Crystal & Symmetry & Functional & D(E) averaged from about 0.4 eV below to about 0.4 eV above EF [states/eV per atom] & Maximum phonon frequency at Γ (simulation cell) [cm⁻¹] \\
\hline
Co3PtSi8 & Pm-3m & PBEsol & 0.315 & 456.1 \\